First-principles data

formula	case	functional	remark	result
gas-phase reaction SiMe2(OMe)2 + NH3 → SiMe2(NH2)(OMe) + MeOH	-	ωB97M-V//PBE0-D3(BJ)	not checked against measurements	enthalpy change of the reaction at 298 K 50.7 kJ/mol; G(products) − G(reactants) at 298 K and 1 bar 44 kJ/mol; G(products) − G(reactants) at 500 K and 1 bar 37 kJ/mol; G(products) − G(reactants) at 700 K and 1 bar 30 kJ/mol
gas-phase reaction Cu(dmap)2 → CuH(dmap) + CH3N(CH3)CH2C(CH3)O	dmap: 1-dimethylamino-2-propoxide	rev-vdW-DF2//PBE0-D3(BJ)	not checked against measurements	molar reaction enthalpy at 298 K 175.2 kJ/mol
gas-phase reaction W(NEtMe)6 → W(NHMe)(NEtMe)5 + C2H4	-	ωB97M(2)//PBE0-D3(BJ)	not checked against measurements	enthalpy change of the reaction at 298 K 72.6 kJ/mol
gas-phase reaction Ga(dmap) + H2O → Ga(OH) + Hdmap	dmap: 1-dimethylamino-2-propoxo	ωB97M-V//PBE0-D3(BJ)	not checked against measurements	enthalpy change of the reaction at 298 K 28.3 kJ/mol; G(products) − G(reactants) at 298 K and 1 bar 22 kJ/mol; G(products) − G(reactants) at 500 K and 1 bar 17 kJ/mol; G(products) − G(reactants) at 700 K and 1 bar 12 kJ/mol
the gas-phase reaction CuF → Cu + F	-	optB88-vdW//PBE0-D3(BJ)	-	molar reaction enthalpy at 298 K 425.0 kJ/mol
bimolecular gas-phase exchange RhCl(PF₃)₂ + Zn(C₂H₅)₂ → Rh(C₂H₅)(PF₃)₂ + Zn(C₂H₅)Cl	-	ωB97M-V//ωB97X-D3(BJ)	not checked against measurements	ΔH of reaction at 298 K -98.0 kJ/mol; reaction free energy ΔG at 100 °C and 1 bar -91.3 kJ/mol; reaction free energy ΔG at 200 °C and 1 bar -89.9 kJ/mol; reaction free energy ΔG at 300 °C and 1 bar -88.4 kJ/mol; reaction free energy ΔG at 400 °C and 1 bar -87.1 kJ/mol
gas-phase reaction CH3NH2 → CH2NH + H2	-	ωB97M-V//PBE0-D3(BJ)	not checked against measurements	molar reaction enthalpy at 298 K 115.7 kJ/mol
gas-phase reaction SiH2(NEt2)2 + NH3 → SiH2(NH2)(NEt2) + HNEt2	-	ωB97M(2)//PBE0-D3(BJ)	not checked against measurements	enthalpy change of the reaction at 298 K 1.8 kJ/mol